First-principles data

| crystal | space group | system | method | result |
|---|---|---|---|---|
| ThGa2 | P6/mmm | -0.75% biaxial strain in the (0001) plane | r2SCAN | lowest optical phonon at the zone centre (negative if imaginary) 29.24 cm⁻¹ |
| Be3ZnO4 | Amm2 | - | PBEsol | volume 8.4 Å³/atom |
| GeSi2O6 | C2 | +1.5% equibiaxial strain in (100) | HSE06@PBE | calculated smallest direct gap 6.456 eV |
| ordered Si0.5Sn0.25Ge0.25 | P31m | -2% equibiaxial strain in (0001) | GFN1-xTB (tight binding) | energy relative to the unstrained cell 8.944 meV/atom; mean in-plane stress, positive in tension -2.939 GPa |
| gamma-GaSe | R3m | +2.4% biaxial strain in the (0001) plane, other dimensions held | LDA | energy relative to the unstrained cell 9.687 meV/atom; mean in-plane stress, positive in tension 2.821 GPa |
| ordered W0.5Mo0.5S1.5Te0.5 | P3m1 | - | HSE06 | calculated smallest direct gap 1.180 eV |
| W5Mo2 | C2/m | -1.6% equibiaxial strain in (010) | PBE | longest distance from Mo to its first shell of neighbours 2.764 Å; strain normal to the (010) plane 1.470 % |
| ScGa3Al2N6 | P3m1 | - | PBEsol | formation energy -1.03 eV/atom |